DFT results

* Ti2Ag (I4/mmm), -1% biaxial strain in the (001) plane: r²SCAN volume 17 A^3/atom
* Fe3Pt3PdNi5 (Pm), +1% uniaxial strain along [100]: PBE volume 13 A^3/atom
* Cu2ZnO4 (I41/amd): r²SCAN volume 11 A^3/atom
* YSc2Al2N5 (R-3m), R3m order with 40% unlike pairs: PET-OMAD-S (machine-learned potential) total energy with respect to the R3m configuration with 20% unlike-atom pairs -8.291 meV/atom